DFT results

| crystal | system | functional | remark | E_A (Arrhenius) for volatile product desorption at 250 °C [eV] | log10 of the desorption rate constant of the gaseous product in s⁻¹ at 250 °C |
|---|---|---|---|---|---|
| methylated a-SiO2 slab modeling SiOCH, bearing 2.8 Si-CH3 groups and 1.4 OH groups per nm² | reaction OH* + aniline → NHPh* + H2O, lateral cell area 1.45 nm², under 10 Pa of gas | transition-state theory on HSE06-D3(BJ)//r2SCAN+rVV10 | not checked against measurements; one patch of a glass that a learned potential made; the slab may have a lower form; with estimated vibrations | 0.38 | 12.9 |
| β-Si3N4(0001) surface terminated with 6.0 OH nm⁻² and 6.0 NH nm⁻² | reaction O-H* + Ru(dmpd)2 → O-Ru(dmpd)* + Hdmpd (Ru(dmpd)2 = bis(2,4-dimethylpentadienyl)ruthenium), lateral cell area 1.50 nm², under 10 Pa of gas | transition-state theory on ωB97M-V//r2SCAN+rVV10 | not checked against measurements; the slab has a lower form | 1.18 | 9.0 |